When CuVS2 (P63/mmc) is calculated with r²SCAN shifted to the HSE06 gap, the refractive index for 589 nm light polarised normal to the c axis is 3.05 and the refractive index along the c axis at 589 nm is 3.65.

We ran DFT (r2SCAN) on HfTiMoAl (F-43m) and found that its mean Bader effective charge QB of Hf is 0.98 e, its mean Bader effective charge QB of Ti is 1.16 e, its mean Bader effective charge QB of Mo is -1.51 e and its mean Bader effective charge QB of Al is -0.62 e.

When F6PbPdRb (Imma) is calculated with DFT (r2SCAN), the number of electrons in occupied 4p states per Rb atom is 6.0, the rubidium 4p band centre (filled states only, valence band top at zero) is -8.79 eV, the number of electrons in occupied 6s states per Pb atom is 1.9, the lead 6s band centre (filled states only, valence band top at zero) is -5.25 eV, the number of electrons in occupied 6p states per Pb atom is 0.6 and the lead 6p band centre (filled states only, valence band top at zero) is -3.91 eV.

When Cs3PuTe6Y2 (C2/m) is calculated with r²SCAN+rVV10, the ΔEf is -1.60 eV/atom.

We ran DFT (r2SCAN) on GaMgNd (P-62m) and found that its bulk resistivity times mean free path along the axis where the product is largest is 236 ×10⁻¹⁶ Ω m².

We ran DFT (r2SCAN) on CaCl2 (Pbca) and found that its VB1–VB2 splitting is 0.00 eV.

We ran r²SCAN+rVV10 on Fr2I6NaTb (Fm-3m) (remark: 4f levels left out) and found that its distance to the convex hull is 4 meV atom⁻¹, its ρ is 5.15 g/cm³ and its energy of formation including the spin-orbit interaction is -1.652 eV/atom.

When YVSi (P4/nmm) is calculated with DFT (r2SCAN), the avg. Im ε_inter for λ from 800 to 2500 nm is 21.

We ran DFT (r2SCAN) on CuHfIr (Cmcm) and found that its imaginary dielectric function ε2 (interband only) at 0.5 eV is 95, its imaginary dielectric function ε2 (interband only) at 0.75 eV is 48, its imaginary dielectric function ε2 (interband only) at 1 eV is 32, its imaginary dielectric function ε2 (interband only) at 1.25 eV is 20, its imaginary dielectric function ε2 (interband only) at 1.5 eV is 21 and its imaginary dielectric function ε2 (interband only) at 2 eV is 19.

When As4Ca2CuPt3 (P-4m2) is calculated with DFT (r2SCAN), the magnitude of e²qQ/h at the Cu site is 0.352 MHz and the highest Cu NQR frequency is 0.176 MHz.

When GeY2Zn5 (Cmcm) is calculated with DFT (r2SCAN), the germanium electric field gradient (Vzz) is -2.90 ×10²¹ V/m², the germanium electric field gradient (EFG) asymmetry parameter is 0.29, the magnitude of e²qQ/h at the Ge site is 13.8 MHz and the highest Ge NQR frequency is 2.28 MHz.

When BaPb2S3 (Immm) is calculated with r²SCAN+rVV10, the number of electrons in occupied 5p states per Ba atom is 6.0, the barium 5p band centre (filled states only, valence band top at zero) is -12.18 eV, the number of electrons in occupied 6s states per Pb atom is 1.9, the lead 6s band centre (filled states only, valence band top at zero) is -6.92 eV, the number of electrons in occupied 6p states per Pb atom is 1.6 and the number of electrons in occupied 3p states per S atom is 4.9.